Simulation summary

At the r2SCAN shifted to the HSE06 gap+SOC level, beta-AgBiSe2 shows a calculated absorption onset relative to the band gap of 0.55 eV, an energy at which direct absorption first reaches 10 per micrometre of 1.34 eV, a 589 nm absorption coefficient due to k-conserving transitions of 80 per μm and a maximum theoretical PV efficiency for a 0.5-micrometer-thick absorber (direct absorption only) of 8.6 %.
According to r2SCAN shifted to the HSE06 gap, NaLiS (space group Pnma) has a refractive index n (λ → ∞) of 1.95, an ion-clamped dielectric constant of 3.82, a refractive index at a wavelength of 589 nm of 2.02, a birefringence Δn at long wavelengths of 0.018, a birefringence value (Δn) at λ = 589 nm of 0.022 and a constringence of 22.
At the r2SCAN level, BaZn3Ga2 (space group No. 12) shows an electronic DOS at the Fermi energy of 0.26 per eV per atom.
At the r2SCAN level, Sc4Ag3Al (space group No. 123) shows a volume-normalized absorption cross section of a small nanosphere in water (400–700 nm) of 24 μm²/μm³ and a volume-normalized absorption cross section of a small nanosphere in water (700–1350 nm) of 7.8 μm²/μm³.
At the r2SCAN+rVV10 level, CsP7 (space group No. 57) shows an avg. Bader vol. (Cs) of 37.7 Å^3 and an avg. Bader vol. (P) of 24.4 Å^3.
At the r2SCAN+rVV10 level, C18H11ClN2S (space group No. 2) shows an average volume per atom of 10.8 Å3/atom.
At the r2SCAN level, Mn2Pd2Au3 (space group No. 12) shows an electronic DOS at the Fermi energy of 0.27 per eV per atom.
According to r2SCAN, ZnRhF6 (space group No. 163) has a ∂Eg/∂p of -7.2 meV/GPa, a calculated dE_g/d ln V of 0.34 eV, a calculated volume deformation potential of the minimum direct band gap of 0.66 eV, a fractional change in magnetic moment per fractional change in volume of 0.07 and a bulk modulus B of 47.4 GPa.